Simulation summary

DFT (LDA) gives Mn_Cu substitution at the (112)[1-10] STGB in θ-CuAl2 (1.21 solute atoms/nm²) (remark: may include another fault beside the boundary; a lower structure may exist; the functionals differ on the solute's moment) a μ(Mn solute) of 0.00 Bohr magnetons.